Formula  System  Theory  Remark  Result
Sb_Si substitutional impurity at the MoSi2(001)∥Si(110) interface  1.59 x 10^14 cm^-2  r2SCAN  the contact is strongly strained; the reference site may not be converged; an idealized interface; this method failed its lab check  segregation energy (from the interior of Si) -0.97 eV; segregation energy (from the interior of MoSi2) -1.79 eV; partition energy (inside MoSi2 less inside Si) 0.82 eV
TiB2 (0001) contact to SrIn2P2 (0001)  -  r2SCAN+rVV10 with HSE06 band edges  this method failed a lab check: a barrier's change between two metals on one substrate  electron barrier 0.44 eV; hole barrier 0.56 eV
R3m GeTe(11-20) on Pnma Ca2Si(011)  -  r2SCAN+rVV10  -  work of separation 1.64 J/m²; shortest distance across 2.34 Å; interface dipole 2.40 eV
AlGaN2 (100) [wurtzite (11-20)] with a ferroelectric orthorhombic ZrO2 (210) overlayer  -  r2SCAN+rVV10 with HSE06 band edges  -  valence offset (film less substrate) -1.28 eV; conduction offset (film less substrate) -0.17 eV
ZnO (10-10)–Sm interface  -  r2SCAN with HSE06 band edges  this method failed its lab check; 4f levels left out  electron barrier -0.38 eV; hole barrier 2.88 eV
ML MoSSe (Se side down)/Co (10-10) interface  -  r2SCAN+rVV10 with HSE06 band edges  this method failed a lab check: a barrier's change between two contacts, against spectra  electron barrier 0.795 eV; hole barrier 1.152 eV
HfSe2 (0001) with an AgAuF4 (110) overlayer  -  r2SCAN+rVV10 with HSE06 band edges  -  valence offset (film less substrate) -0.56 eV; conduction offset (film less substrate) 0.74 eV
Pa (110) contact to cubic CdSe (111)A  -  r2SCAN+rVV10 with HSE06 band edges  this method failed a lab check: a barrier's change between two metals on one substrate  electron barrier 0.07 eV; hole barrier 1.32 eV
1L-Bi2Te2Se/1L-ZrS3  -  r2SCAN+rVV10 with HSE06 band edges  this method failed a lab check: barrier for holes  hole barrier from the lower sheet into the upper -0.963 eV
RuAl on ZnSe(110)  -  r2SCAN  -  interface energy 1.09 J/m²
LaRh2 (110)/InAs (110) junction  -  r2SCAN+rVV10  -  shortest distance across 2.35 Å; interface dipole -0.69 eV
Sr3Sn2O7 (100)/Ge (100) junction  -  r2SCAN+rVV10  -  work of separation 0.97 J/m²; shortest distance across 2.01 Å; interface dipole -3.59 eV
I4/mmm WSi2(001) on P42/mmc PtS(101)  -  r2SCAN+rVV10  -  shortest distance across 2.21 Å; interface dipole -0.79 eV
Pnnm RuAs2(010) on Imma MgB7(001)  -  r2SCAN+rVV10  -  work of separation 2.19 J/m²; shortest distance across 2.00 Å; interface dipole 0.47 eV
BaSnO3 (110)/ZrOS (110) junction  -  r2SCAN+rVV10  -  work of separation 1.77 J/m²; shortest distance across 2.05 Å; interface dipole -0.86 eV
I-42d AgGaS2(101) on I-42d ZnSiAs2(101)  -  r2SCAN+rVV10 with HSE06 band edges  this method missed its lab check  valence offset (film less substrate) -1.48 eV; conduction offset (film less substrate) -0.90 eV
Ta2C on Ge(111)  -  r2SCAN  -  interface energy 1.15 J/m²
Mg2NF (001)/SrHCl (001) junction  -  r2SCAN+rVV10  -  work of separation 0.55 J/m²; shortest distance across 2.84 Å; interface dipole -0.88 eV
1L-PtSTe/1L-SnS  -  HSE06 with r2SCAN's spin-orbit shift  -  calculated lower sheet's gap 2.126 eV; calculated upper sheet's gap 1.230 eV
AlGaAs2 (001)–NbB interface  -  r2SCAN  -  interface energy 1.55 J/m²
interface of Hg0.3125Zn0.6875S0.1875Se0.8125 with Cd0.625Zn0.375S, strained to GaAs (001)  -  HSE06 with spin–orbit coupling  -  electron barrier from the first layer into the second 0.269 eV; hole barrier from the first layer into the second 0.785 eV; calculated first layer's gap 1.377 eV; calculated second layer's gap 2.430 eV
MgAl2O4 (110)/FeCo (110) junction  -  r2SCAN+rVV10  an idealized interface; this method failed its lab check  inverse interface capacitance with frozen ions 0.3 m²/F; added equivalent oxide thickness with frozen ions 0.1 Å
GaN/a-Sn0.9Al0.1O1.95 interface  -  dielectric-dependent PBE0  a learned potential made the glass  calculated insulator gap 3.250 eV
InGaAs2 (001)–YAg interface  -  r2SCAN with HSE06 band edges  this method failed its lab check  electron barrier -0.21 eV; hole barrier 0.73 eV